RbTlGeO2S [P-1]
functional: r²SCAN shifted to the HSE06 gap
E_onset (direct absorption, α = 1/μm): 3.27 eV
calculated excess of the optical onset over the energy gap: 0.13 eV
E_onset (direct absorption, α = 10/μm): 3.95 eV
direct-transition absorption coefficient α(589 nm): 0.00 per μm
photovoltaic efficiency limit of a 0.5 μm film from direct optical transitions: 2.4 %

Pb2HfTiO6 [I4mm]
functional: r²SCAN shifted to the HSE06 gap
E_onset (direct absorption, α = 1/μm): 4.04 eV
calculated excess of the optical onset over the energy gap: 0.61 eV
E_onset (direct absorption, α = 10/μm): 4.53 eV
direct-transition absorption coefficient α(589 nm): 0.00 per μm
photovoltaic efficiency limit of a 0.5 μm film from direct optical transitions: 0.0 %

ordered Mg0.5Cd0.5Se0.5S0.5 [P3m1]
functional: r²SCAN+rVV10 shifted to the HSE06 gap
E_onset (direct absorption, α = 1/μm): 2.80 eV
calculated excess of the optical onset over the energy gap: 0.03 eV
E_onset (direct absorption, α = 10/μm): 3.97 eV
direct-transition absorption coefficient α(589 nm): 0.00 per μm
photovoltaic efficiency limit of a 0.5 μm film from direct optical transitions: 6.9 %

potassium manganate(V) [I-42m]
functional: r²SCAN+U shifted to the HSE06 gap
E_onset (direct absorption, α = 1/μm): 3.91 eV
calculated excess of the optical onset over the energy gap: 0.11 eV
E_onset (direct absorption, α = 10/μm): 3.94 eV
direct-transition absorption coefficient α(589 nm): 0.00 per μm
photovoltaic efficiency limit of a 0.5 μm film from direct optical transitions: 0.1 %

rubidium technetium chloride Rb3TcCl7 [Cm]
functional: r²SCAN+rVV10 shifted to the HSE06 gap
E_onset (direct absorption, α = 1/μm): 3.20 eV
calculated excess of the optical onset over the energy gap: 0.02 eV
E_onset (direct absorption, α = 10/μm): 3.60 eV
direct-transition absorption coefficient α(589 nm): 0.00 per μm
photovoltaic efficiency limit of a 0.5 μm film from direct optical transitions: 2.8 %

Na2TbAcSe4 [P2/m]
functional: r²SCAN+rVV10 shifted to the HSE06 gap
remark: 4f levels left out
E_onset (direct absorption, α = 1/μm): 3.31 eV
calculated excess of the optical onset over the energy gap: 0.51 eV
E_onset (direct absorption, α = 10/μm): 3.51 eV
direct-transition absorption coefficient α(589 nm): 0.00 per μm
photovoltaic efficiency limit of a 0.5 μm film from direct optical transitions: 2.1 %

rubidium calcium lead chloride Rb3CaPb2Cl9 [P-3m1]
functional: r²SCAN shifted to the HSE06 gap with spin–orbit coupling
E_onset (direct absorption, α = 1/μm): 3.18 eV
calculated excess of the optical onset over the energy gap: 0.02 eV
E_onset (direct absorption, α = 10/μm): 3.99 eV
direct-transition absorption coefficient α(589 nm): 0.00 per μm
photovoltaic efficiency limit of a 0.5 μm film from direct optical transitions: 2.8 %

Sc(OH)Br2·5H2O [P-1]
functional: r²SCAN+rVV10 shifted to the HSE06 gap
E_onset (direct absorption, α = 1/μm): 5.64 eV
calculated excess of the optical onset over the energy gap: 0.09 eV
E_onset (direct absorption, α = 10/μm): 6.53 eV
direct-transition absorption coefficient α(589 nm): 0.00 per μm
photovoltaic efficiency limit of a 0.5 μm film from direct optical transitions: 0.0 %

NaHoSiO4 [Pnma]
functional: r²SCAN shifted to the HSE06 gap
remark: 4f levels left out
E_onset (direct absorption, α = 1/μm): 6.68 eV
calculated excess of the optical onset over the energy gap: 0.62 eV
E_onset (direct absorption, α = 10/μm): 7.48 eV
direct-transition absorption coefficient α(589 nm): 0.00 per μm
photovoltaic efficiency limit of a 0.5 μm film from direct optical transitions: 0.0 %

bismuth aluminum oxide Bi3AlO6 [Cmc21]
functional: r²SCAN shifted to the HSE06 gap
E_onset (direct absorption, α = 1/μm): 4.03 eV
calculated excess of the optical onset over the energy gap: 0.33 eV
E_onset (direct absorption, α = 10/μm): 4.16 eV
direct-transition absorption coefficient α(589 nm): 0.00 per μm
photovoltaic efficiency limit of a 0.5 μm film from direct optical transitions: 0.0 %

keatite (silicon(IV) oxide) [P43212]
functional: r²SCAN shifted to the HSE06 gap
E_onset (direct absorption, α = 1/μm): 9.20 eV
calculated excess of the optical onset over the energy gap: 1.63 eV
E_onset (direct absorption, α = 10/μm): 9.52 eV
direct-transition absorption coefficient α(589 nm): 0.00 per μm
photovoltaic efficiency limit of a 0.5 μm film from direct optical transitions: 0.0 %

C14H14O3 [P21]
functional: r²SCAN+rVV10 shifted to the HSE06 gap
E_onset (direct absorption, α = 1/μm): 3.90 eV
calculated excess of the optical onset over the energy gap: 0.09 eV
E_onset (direct absorption, α = 10/μm): 3.90 eV
direct-transition absorption coefficient α(589 nm): 0.00 per μm
photovoltaic efficiency limit of a 0.5 μm film from direct optical transitions: 0.1 %